Simulation summary

PBEsol gives Au(Pd) (next to 8 Pd and 4 W) in WPd7 (I4/mmm, No. 139) (substitution level 1/28) (remark: doubtful: it relaxed to a cell whose proportions differ from the given one's by over 8%) a N(E) within ~0.4 eV of EF of 0.856 states/eV per atom.
r2SCAN predicts that permingeatite (Cu3SbSe4) has a N(E) within ~0.4 eV of EF of 0.334 states/eV per atom.
PBEsol predicts that Cd(In) in MgIn2Bi (P4/mmm, No. 123) (substitution level 1/16) (remark: doubtful) has a N(E) within ~0.4 eV of EF of 0.428 states/eV per atom.
HSE06 predicts that Pb substituting for Si in Fe2Si (P-3m1) (1 in 12) has a N(E) within ~0.4 eV of EF of 0.378 states/eV per atom, a degree of spin polarisation around EF of -47.75 %, a net spin magnetic moment per cell of 57.84 μB and a largest on-site spin moment of 3.042 μB.
r2SCAN+SOC predicts that a neutral Al-on-V antisite in VRh6Al (P4/mmm) (32-atom cell) has a N(E) within ~0.4 eV of EF of 0.804 states/eV per atom.
LDA predicts that Pd2BiO4 (P-1, No. 2) has a N(E) within ~0.4 eV of EF of 0.241 states/eV per atom.
PBEsol gives a neutral V vacancy in VWCr2 (P4/mmm) (32-atom cell) a N(E) within ~0.4 eV of EF of 0.827 states/eV per atom.
MS-B86bl predicts that neutral Vac(Co) in CoPtSi (F-43m, No. 216) (24 atoms per supercell) has a N(E) within ~0.4 eV of EF of 0.513 states/eV per atom.
AM05 predicts that Tl(Al) (site 2 of 4) in Sr3MgAl8 (R3m, No. 160) (substitution level 1/32) has a N(E) within ~0.4 eV of EF of 0.553 states/eV per atom.
r2SCAN predicts that neutral Ni(Fe) (next to 5 Ni and 7 Pt) in Fe3Pt4PdNi4 (Pm, No. 6) (24 atoms per supercell) has a N(E) within ~0.4 eV of EF of 0.661 states/eV per atom, a degree of spin polarisation around EF of -53.78 %, a net spin magnetic moment per cell of 28.26 μB and a largest on-site spin moment of 3.443 μB.
PBEsol gives Ta(Sc) in ScIrGa2 (P21/m, No. 11) (substitution level 1/8) a N(E) within ~0.4 eV of EF of 0.546 states/eV per atom.
r2SCAN gives CaMg2Zn9 (C2/m) a N(E) within ~0.4 eV of EF of 0.276 states/eV per atom.